First-principles data

Calculations on the (11-1) face of monoclinic gadolinium tantalate (space group P2/c, No. 13) (O-terminated, with 2 O beneath, from the bulk band edges) with r²SCAN yield an electron affinity of 2.90 eV.
Calculations on the (0001) face of hexagonal LiSrP (space group P6$_{3}$/mmc, No. 194) (terminated by half a layer of LiP, with Sr beneath, from the bulk band edges) with HSE06 yield an electron affinity of 2.22 eV.
Calculations on the (101) face of tetragonal ordered Mg$_{0.5}$Zn$_{0.5}$Se (space group I-42d, No. 122) (terminated by half a layer of Se, with Mg beneath, from the bulk band edges) with r2SCAN+rVV10 yield an electron affinity of 3.69 eV.
Calculations on the (101) surface of Tl5Te2Cl (space group I4/mcm) (ending in half a plane of Tl over Te, Tl, Cl, Tl, Te and 3 Tl, from the bulk band edges) with r2SCAN+rVV10 yield an electron affinity of 3.71 eV.
Calculations on the (100) surface of Rb2CrF5 (space group Pnma) (ending in Rb (out of RbCr) over 2 F, F, Cr (out of RbCr), Rb2F4 and RbCr, from the bulk band edges) with r2SCAN+U yield an electron affinity of 1.80 eV.
Calculations on the (11-1) face of monoclinic MgGa$_{2}$F$_{6}$ (space group C2/c, No. 15) (terminated by F (out of MgF), with Mg (out of MgF) and 3 F beneath, from the bulk band edges) with HSE06 yield an electron affinity of 3.28 eV.
With r²SCAN, we obtain for the (101) surface of Gd3RuO7 (space group Cmcm) (ending in half a plane of O over O and O, from the bulk band edges) an electron affinity of 4.86 eV.
Calculations on the (100) face of B1 barium selenide (BaSe-terminated, with BaSe beneath, from the bulk band edges) with r2SCAN+rVV10 yield an electron affinity of 2.32 eV. When BaSe (cubic, Fm-3m) is measured, the electron affinity is 0.95 eV (298 K).
Calculations on the (103) surface of AgCuAl2S4 (space group I-42m) (ending in half a plane of Ag over S, from the bulk band edges) with HSE06 yield an electron affinity of 3.44 eV.
Calculations on the (110) face of orthorhombic BaSi$_{6}$N$_{8}$ (space group Imm2, No. 44) (terminated by half a layer of Ba, with N beneath, from the bulk band edges) with HSE06 yield an electron affinity of 0.13 eV.
With HSE06, we obtain for the (20-1) face of monoclinic Ba$_{2}$MgB$_{2}$S$_{6}$ (space group C2/m, No. 12) (S-terminated, with B beneath, from the bulk band edges) an electron affinity of 3.25 eV.
With r²SCAN, we obtain for the (11-20) face of rhombohedral ordered LiTa$_{0.25}$Nb$_{0.75}$O$_{3}$ (space group R3, No. 146) (terminated by half a layer of O, with half a layer of O and 2 O beneath, from the bulk band edges) an electron affinity of 4.46 eV.
With r2SCAN+rVV10, we obtain for the (100) face of monoclinic C$_{4}$H$_{8}$CuN$_{4}$O$_{8}$ (space group C2/c, No. 15) (H-terminated, with CN beneath, from the bulk band edges) an electron affinity of 4.26 eV.
With HSE06, we obtain for the (110) face of bixbyite yttria (YO$_{3}$-terminated, with 2 Y, 3 O, Y, YO$_{2}$, O, 2 Y, O, YO$_{2}$, Y, 3 O, 2 Y, YO$_{3}$ and YO$_{2}$ beneath, from the bulk band edges) an electron affinity of 0.15 eV. When Y2O3 (Ia-3) is measured, the electron affinity is 1.84 eV.
With r²SCAN, we obtain for the (101) face of orthorhombic Ba(NO$_{3}$)Cl (space group Pnma, No. 62) (Cl-terminated, with Ba beneath, from the bulk band edges) an electron affinity of 3.81 eV.
Calculations on the (100) face of orthorhombic CdBeTe$_{2}$ (space group Pmc2$_{1}$, No. 26) (BeTe-terminated, with CdTe beneath, from the bulk band edges) with r2SCAN+rVV10 yield an electron affinity of 3.44 eV.